Task: estimate the r2SCAN meta-GGA result for Zr6FeAl2 on CdZnTe2(110).
Answer: interface energy 0.30 J/m²

Q: What does r2SCAN meta-GGA give for AlGaN<sub>2</sub> (10-10) with a LaZn<sub>5</sub> overlayer?
A: The interface energy is 1.04 J/m².

Task: estimate the r2SCAN meta-GGA result for ZrH on GaN(10-10).
Answer: interface energy -0.96 J/m²

Q: What does r2SCAN meta-GGA give for Ge (111) with a MgEr overlayer?
A: The interface energy is -1.36 J/m².

Q: What does r2SCAN meta-GGA give for Si (100) with a Ni<sub>2</sub>Si overlayer, with Ca segregated at the interface?
A: The interface energy is 1.00 J/m².

Q: What does r2SCAN meta-GGA give for AlGaN<sub>2</sub> (10-10) with a ZrB<sub>12</sub> overlayer?
A: The interface energy is 1.82 J/m².

Q: What does r2SCAN meta-GGA give for SiGe (100) with a HfOs overlayer?
A: The interface energy is 1.16 J/m².

Task: estimate the r2SCAN meta-GGA result for Si (100) with a Cr<sub>3</sub>Si overlayer, with Cl segregated at the interface.
Answer: interface energy 1.72 J/m²

Task: estimate the r2SCAN meta-GGA result for NbIr on β-Ga2O3(100).
Answer: interface energy -0.39 J/m²

Q: What does r2SCAN meta-GGA give for SiGe (100) with a Hf<sub>2</sub>Ga overlayer?
A: The interface energy is 0.20 J/m².

Q: What does r2SCAN meta-GGA give for Y3Si5 on InAlP2(110)?
A: The interface energy is -0.10 J/m².

Q: What does r2SCAN meta-GGA give for GaP (110) with a Sb overlayer?
A: The interface energy is 0.63 J/m².